Task: estimate the r2SCAN+rVV10 result for the scandium selenide Sc3Se5 in C2/m, no. 12.
Answer: calculated density 4.51 g/cm3, energy above the convex hull of competing phases 110 meV atom⁻¹, E_coh 5.01 eV atom⁻¹ and N(EF) 0.40 per eV per atom

Q: What does r2SCAN give for the nickel germanide NiGe6 in P-3m1, no. 164?
A: The formation energy from the elements is -0.03 eV atom⁻¹.

Q: What does r2SCAN+rVV10 give for Bi2ZnFeTe5 in P2/c?
A: The computed Eg is 0.28 eV.

Task: estimate the r2SCAN result for full-Heusler Fe2TaAl in Fm-3m, no. 225.
Answer: calculated density 10.52 g/cm3, energy above the convex hull of competing phases -36 meV atom⁻¹ and E_coh 5.51 eV atom⁻¹

Q: What does HSE06 give for Mn2O2(BO3) in Cmcm, no. 63?
A: The average volume per atom is 9.7 Å3/atom.

Q: What does r2SCAN give for Ag2Zn2O3(O2) in P-4m2?
A: The total magnetic moment per atom is 0.00 μB per atom.

Task: estimate the r2SCAN result for intermetallic Ti2NbAl2 in C2/m, no. 12.
Answer: average volume per atom 16.5 Å3/atom

Q: What does r2SCAN+U+rVV10 give for the bismuth iron oxide Bi2FeO5 in P-1, no. 2?
A: The largest atomic magnetic moment is 3.93 Bohr magnetons, the saturation magnetisation μ_0M_s is 0.00 T and the energy of the lowest non-ferromagnetic order relative to the ferromagnetic state is -108 meV per magnetic atom.

Q: What does HSE06 give for Y2ScZrO5N in P21, no. 4?
A: The computed Eg is 4.22 eV.

Task: estimate the a test of r2SCAN's magnetic order (no splitting calculated) result for Ba(O2)Cl in P-4m2 (remark: not an altermagnet).
Answer: HSE06 mean altermagnetic band splitting 0.000 eV

Q: What does r2SCAN+U give for Li3Mg2Ni2RuO8 in Cmm2?
A: The magnitude of the spin-spiral wave vector q is 377 ° per nm, the modulation period of the spiral spin structure is 10 Å and the spin-spiral turn angle between the closest neighbors that turn, measured from collinear alignment is 78 deg.

Task: estimate the r2SCAN result for C14 CeOs2.
Answer: compression modulus 217 GPa

Q: What does revTPSS give for L12 Fe3Al?
A: The average volume per atom is 11.7 Å3/atom.

Q: What does r2SCAN+rVV10 give for Bi2WTe5 in C2?
A: The calculated density is 7.91 g/cm3, the energy above the convex hull of competing phases is 61 meV atom⁻¹ and the E_coh is 3.40 eV atom⁻¹.

Q: What does r2SCAN+rVV10 give for the uranium rhenium oxide UReO6 in Pc, no. 7?
A: The calculated density is 6.82 g/cm3, the energy above the convex hull of competing phases is 44 meV atom⁻¹ and the E_coh is 6.35 eV atom⁻¹.

Q: What does r2SCAN give for the bismuth manganese oxide BiMn3O6 in P-1, no. 2?
A: The shear modulus μ is 56 GPa and the modulus of elasticity in tension is 150 GPa.

Q: What does r2SCAN give for Al4Si4C7 in R-3m?
A: The compression modulus is 196 GPa.

Q: What does LDA+U give for the manganese iron indium oxide MnFeIn2O6 in R3m, no. 160?
A: The spin-spiral rotation angle per unit length (generalized Bloch theorem) is 369 ° per nm.

Task: estimate the r2SCAN+rVV10 result for the scandium magnesium titanium antimonide ScMg3TiSb4 in Pm, no. 6.
Answer: formation energy from the elements -0.54 eV atom⁻¹

Task: estimate the r2SCAN+rVV10 result for MgGeBi2 in P-4m2.
Answer: calculated density 7.57 g/cm3, energy above the convex hull of competing phases 224 meV atom⁻¹, E_coh 2.65 eV atom⁻¹ and N(EF) 0.41 per eV per atom

Q: What does HSE06 give for Zn5Al6SiO16 in P2/m, no. 10?
A: The average volume per atom is 9.5 Å3/atom.

Task: estimate the r2SCAN result for intermetallic MgMn4Ir2Pt5 in P4/mmm, no. 123.
Answer: average volume per atom 14.6 Å3/atom

Q: What does a photovoltaic cell's simulation (drift-diffusion, with G0W0's gap and AMSET on r2SCAN's bands) give for the lead chromium oxide PbCrO4 in P21/c, no. 14 (light: 405, lifetime: 1, gap: G0W0, bands: semilocal)?
A: The PCE under a 405 nm laser is 0.00 %.

Q: What does r2SCAN give for the (11-1) face of BaBe(BF4)F3 in P21, no. 4 (remark: perhaps lowered by a distortion)?
A: The surface energy σ is 0.32 J/m2.